DFT results

Rb2CN2 [C2/m] by the study of doping limits (r2SCAN, against HSE06's band edges) -> n-type doping limit (E_CBM − EF) 0.813 eV, p-type pinning energy relative to the VBM 1.31 eV
Cd2HgTe2S [Cmc21] by the study of doping limits (r2SCAN+rVV10, against HSE06's band edges) -> n-type doping limit (E_CBM − EF) -0.28 eV, p-type pinning energy relative to the VBM -0.14 eV
ordered Mg0.5Zn0.5S [P-4m2] by the study of doping limits (r2SCAN+rVV10, against HSE06's band edges) -> n-type doping limit (E_CBM − EF) 0.11 eV, p-type pinning energy relative to the VBM 0.16 eV, max(n-type doping limit below CBM, p-type doping limit above VBM) 0.16 eV
Rb2B2Se7 [C2/c] by the study of doping limits (r2SCAN, against HSE06's band edges) -> n-type doping limit (E_CBM − EF) 0.66 eV
Ti3AlRbO8 [Cm] by the study of doping limits (r2SCAN, against HSE06's band edges) -> n-type doping limit (E_CBM − EF) 1.07 eV, p-type pinning energy relative to the VBM 2.23 eV
GaZnCuSe3 [Cm] by the study of doping limits (r2SCAN, against HSE06's band edges) -> n-type doping limit (E_CBM − EF) 0.32 eV, p-type pinning energy relative to the VBM -0.07 eV
Ga4GeC4 [P63mc] by the study of doping limits (r2SCAN, against HSE06's band edges) -> n-type doping limit (E_CBM − EF) 1.26 eV, p-type pinning energy relative to the VBM 0.11 eV, max(n-type doping limit below CBM, p-type doping limit above VBM) 1.26 eV
Ga9As8N [P1] by the study of doping limits (r2SCAN, against HSE06's band edges) -> n-type doping limit (E_CBM − EF) -0.20 eV, p-type pinning energy relative to the VBM -0.51 eV, lesser of the p-type doping limit above EV and the n-type doping limit below EC -0.51 eV
TbSbTe3 [R3m] by the study of doping limits (r2SCAN+rVV10, against HSE06's band edges) -> n-type doping limit (E_CBM − EF) 0.59 eV, p-type pinning energy relative to the VBM -0.18 eV, max(n-type doping limit below CBM, p-type doping limit above VBM) 0.59 eV
GaInAg2Se4 [I-4] by the study of doping limits (r2SCAN, against HSE06's band edges) -> n-type doping limit (E_CBM − EF) -0.03 eV, p-type pinning energy relative to the VBM -0.03 eV, lesser of the p-type doping limit above EV and the n-type doping limit below EC -0.03 eV
cuprite (Cu2O) by the study of doping limits (r2SCAN, against HSE06's band edges) -> n-type doping limit (E_CBM − EF) 0.50 eV, p-type pinning energy relative to the VBM -0.87 eV
Si2BP [I-42d] by the study of doping limits (r2SCAN, against HSE06's band edges) -> n-type doping limit (E_CBM − EF) -0.87 eV, p-type pinning energy relative to the VBM 0.12 eV, lesser of the p-type doping limit above EV and the n-type doping limit below EC -0.87 eV
bromellite (BeO) by the study of doping limits (r2SCAN, against HSE06's band edges) -> n-type doping limit (E_CBM − EF) 2.47 eV, p-type pinning energy relative to the VBM 0.71 eV
InBiTe [Pnma] by the study of doping limits (r2SCAN, against HSE06's band edges) -> n-type doping limit (E_CBM − EF) -0.12 eV, p-type pinning energy relative to the VBM -0.13 eV, max(n-type doping limit below CBM, p-type doping limit above VBM) -0.12 eV
tetragonal perovskite TiSnO3 [P4mm] by the study of doping limits (r2SCAN, against HSE06's band edges) -> n-type doping limit (E_CBM − EF) 0.96 eV, p-type pinning energy relative to the VBM 0.43 eV
Zn3Ta2O8 [C2/c] by the study of doping limits (r2SCAN, against HSE06's band edges) -> n-type doping limit (E_CBM − EF) 0.98 eV, p-type pinning energy relative to the VBM 1.66 eV
Sr3In2P4 [Pnnm] by the study of doping limits (r2SCAN+rVV10, against HSE06's band edges) -> n-type doping limit (E_CBM − EF) -0.50 eV, p-type pinning energy relative to the VBM -0.22 eV
Ag2BeGeSe4 [I-4] by the study of doping limits (r2SCAN, against HSE06's band edges) -> n-type doping limit (E_CBM − EF) 0.552 eV, p-type pinning energy relative to the VBM 0.09 eV
Li3PS4 [I-42m] by the study of doping limits (r2SCAN, against HSE06's band edges) -> n-type doping limit (E_CBM − EF) 1.60 eV, p-type pinning energy relative to the VBM 0.82 eV
LiInSi2O6 [C2/c] by the study of doping limits (r2SCAN, against HSE06's band edges) -> n-type doping limit (E_CBM − EF) 0.87 eV, p-type pinning energy relative to the VBM 1.92 eV, lesser of the p-type doping limit above EV and the n-type doping limit below EC 0.87 eV
Ba4VN4 [P-1] by the study of doping limits (r2SCAN, against HSE06's band edges) -> n-type doping limit (E_CBM − EF) -0.049 eV, p-type pinning energy relative to the VBM -0.57 eV
SnCdRb2Te4 [I-42m] by the study of doping limits (r2SCAN, against HSE06's band edges) -> n-type doping limit (E_CBM − EF) -0.05 eV
wolframite TaInO4 [P2/c] by the study of doping limits (r2SCAN, against HSE06's band edges) -> n-type doping limit (E_CBM − EF) 0.58 eV, p-type pinning energy relative to the VBM 2.03 eV
Sm4BaSi3O12Se [P-6] by the study of doping limits (r2SCAN, against HSE06's band edges) -> n-type doping limit (E_CBM − EF) 1.06 eV